DFT-PBEsol run on cubic CoFe (Pm-3m), fully relaxed (112)[-1-11] shear deformation finished: net magnetisation per cell of 2 atoms at 0% shear deformation = 4.46 μ_B, net magnetisation per cell of 2 atoms at 1.4% shear deformation = 4.46 μ_B, net magnetisation per cell of 2 atoms at 3.5% shear deformation = 4.45 μ_B, net magnetisation per cell of 2 atoms at 7% shear deformation = 4.44 μ_B, net magnetisation per cell of 2 atoms at 10.5% shear deformation = 4.41 μ_B, net magnetisation per cell of 2 atoms at 14% shear deformation = 4.37 μ_B
DFT-PBEsol run on hexagonal Co (P63/mmc), (0001)[1-100] shear at a constant hydrostatic pressure of 8 GPa, other stress components relaxed, stress and strain relative to the hydrostatic state finished: net magnetisation per cell of 2 atoms at 10.5% shear deformation = 3.13 μ_B, net magnetisation per cell of 2 atoms at 14% shear deformation = 3.18 μ_B